We ran r2SCAN+rVV10 on the band of the bend of CH bonded to two C and Hf (mixed with the C-C stretch of CH bonded to two C and Hf; O-C stretch of CH3 bonded to O; the 2nd highest in wavenumber of 5 such; 6 modes per cell) at the reacting site after the step O-H* + Hf(MeCp)2Me(OMe) → O-Hf(MeCp)2(OMe)* + CH4 on α-cristobalite SiO2(101) slab bearing 4.9 single silanols (≡Si-OH) per square nanometer of surface (1.6 nm² cell) (remark: such values missed their lab check in r2SCAN+rVV10; the product may have lower forms) and found that its ω_harm (lowest mode of the band) is 1057 cm⁻¹, its ν̃_harm of the band's highest-wavenumber component is 1098 cm⁻¹, its harmonic vibrational frequency for an electric field normal to the surface is 1062 cm⁻¹ and its harmonic wavenumber ν̃ probed by an in-plane electric field is 1068 cm⁻¹.

When the band of the bend of SiH bonded to three Si (6 modes per cell) at the reacting site before the step Si-H* + Si(nPr)Cl3 → Si-Si(nPr)Cl2* + HCl on Si(100)-(2×1), with one H on each dimer atom (1.2 nm² cell) is calculated with r2SCAN+rVV10, the ω_harm (lowest mode of the band) is 609 cm⁻¹ and the ν̃_harm of the band's highest-wavenumber component is 625 cm⁻¹.

When the band of the symmetric C-H stretch of CH3 bonded to Si (3 modes per cell) at the reacting site after the step N-H* + SiMe3Cl → N-SiMe3* + HCl on β-phase Si3N4 (0001) surface with areal densities of 6.0 NH2/nm² and 6.0 NH/nm² (1.5 nm² cell) is calculated with r2SCAN+rVV10 (remark: such values missed their lab check in r2SCAN+rVV10; the product may have lower forms), the ω_harm (lowest mode of the band) is 3001 cm⁻¹ and the ν̃_harm of the band's highest-wavenumber component is 3006 cm⁻¹.

When the band of the bend of OH bonded to two Al and Hf (the lower in wavenumber of 2 such; 2 modes per cell) at the reacting site before the step O-HfCl3* + H2O → O-HfCl2(OH)* + HCl (earlier: HfCl4 binds at O-H and loses Cl as HCl) on OH-terminated α-Al2O3(0001) with 15.3 bridging OH nm⁻² (1.4 nm² cell) is calculated with r2SCAN+rVV10 (remark: such values missed their lab check in r2SCAN+rVV10; less sure, as it couples to atoms that were held), the ω_harm (lowest mode of the band) is 844 cm⁻¹ and the ν̃_harm of the band's highest-wavenumber component is 868 cm⁻¹.